Calculated properties

## amorphous SiO2 with 4.1 OH per 100 Å² of surface, reaction Ru(dmbd)(CO)3 → Ru(dmbd)(CO)2* + CO (Ru(dmbd)(CO)3 = tricarbonyl(2,3-dimethylbutadiene)ruthenium) at a full inhibitor layer of bis(dimethylamino)dimethylsilane (bound by SiMe2(NMe2)2 + H* → SiC4H12N* + C2H7N; 2.1 per nm²), lateral cell area 1.45 nm², under 10 Pa of gas
transition-state theory on r2SCAN+rVV10 results
remark: not checked against measurements; one patch of a glass that a learned potential made; the slab has a lower form; with estimated vibrations
log10 of the net rate per site in s⁻¹, ignoring competing reactions (150 °C): -21.8
log10 of the net rate per site in s⁻¹, ignoring competing reactions (250 °C): -18.3
log10 of the net rate per site in s⁻¹, ignoring competing reactions (350 °C): -15.9

## wurtzite AlN with Zn on 12.5% of the cation sites and Hf on 12.5% of the cation sites, stress-free, one quasi-random Al36Zn6Hf6N48 cell, lowest unconstrained path found for polarization reversal in 48 formula units
PBEsol results
remark: not checked against measurements
switching barrier: 67.9 meV per formula unit

## vapor-phase conversion of SiHCl3 and SiH2Cl2 into SiCl4 and SiH3Cl by exchange of ligands
transition-state theory with Eckart tunneling on ωB97M-V//ωB97X-D3(BJ) results
remark: not checked against measurements
log10 of the rate constant in cm³ molecule⁻¹ s⁻¹ (100 °C, high-pressure limit): -41.2
log10 of the rate constant in cm³ molecule⁻¹ s⁻¹ (200 °C, high-pressure limit): -35.6
log10 of the rate constant in cm³ molecule⁻¹ s⁻¹ (300 °C, high-pressure limit): -31.9
log10 of the rate constant in cm³ molecule⁻¹ s⁻¹ (400 °C, high-pressure limit): -29.3

## amorphous gallium zinc oxide with an atomic Ga:Zn ratio of 2:1, O vacancy (charge +1; the missing O was bonded to 2 Ga and 1 Zn; nearest metals Ga at 1.9 Å, Zn at 2.0 Å, Ga at 2.2 Å, Ga at 3.2 Å and Ga at 3.5 Å)
r2SCAN results
remark: not checked against measurements; a learned potential made the glass; this form is never the stable one in HSE06
standard deviation of the whole ESR pattern from In, Ga and H hyperfine splittings: 109.9 mT
standard deviation of the whole ESR pattern from In, Ga and H hyperfine splittings (without the nucleus that adds most): 2.9 mT
participation ratio of the spin (as a share of a cell of about 170 atoms): 0.029

## Si0.5Ge0.5(100)-(2×1) with its dimer atoms each bearing one F, etch step (*Ge)2(*GeF)SiF + F2(g) → (*Ge)2SiF2 + *GeF2 (F2 breaking the Si-Ge dimer bond), one Si at the site coordinated before the step to F at 1.59 Å and Ge at 2.38, 2.39 and 2.46 Å, 1.22 nm² simulation cell
r2SCAN+rVV10 results
remark: one random arrangement of the alloy
zero-point correction to the reaction energy (from the separated reactants to the product): 0.07 eV

## Cl/InP(110) with 2.7 Cl atoms nm⁻² adsorbed on the originally clean surface, removal of one surface atom as InCl(g), surface area of 1.47 nm² per cell
RPBE//r2SCAN+rVV10 results
remark: not checked against measurements; a rebuilt layer, which a real surface needn't reach; an upper bound
removal energy (at the easiest site found, with any ligands taken from the surface): 1.28 eV

## the aqueous conversion of [ZrCl3(OH)(H2O)2] (distorted octahedral, singlet) to [ZrCl3(OH)(H2O)3] (capped trigonal prismatic, singlet), balanced by liquid water
r2SCAN-D4/SMD//B3LYP-D4 with no outer waters results
remark: not checked against measurements
standard Gibbs energy change at 25 °C: 21.7 kJ/mol

## 180°-twisted ZrSe2 bilayer with AbC AcB stacking, anions in capital letters, lowest plane first, gate-doped equally from both sides, carrier distribution at 300 K, atoms not allowed to move, steps give the vacuum over the slab relative to that under it, both extrapolated to the plane equidistant from the topmost and bottommost atoms
r2SCAN+rVV10 results
remark: this method missed its lab check
electrostatic potential step with 3×10¹³ electrons per cm²: 14.2 mV